DFT results

[rev-vdW-DF2] α-cristobalite SiO2(101) with a single-silanol density of 4.9 nm⁻², band of the Zr-N stretch of N bonded to two C and Zr (mixed with the rock of CH3 bonded to N; the higher in wavenumber of 2 such; one mode per cell) at the reacting site after the step O-SiMe3* + ZrCp(NMe2)3 → O-Zr(C5H5)(NMe2)2* + SiMe3(NMe2) (earlier: SiMe3(NMe2) binds at O-H and loses NMe2 as HNMe2), simulation cell of 1.6 nm² (remark: the product may have lower forms): avg. bond length (stretching bonds) = 2.034 Å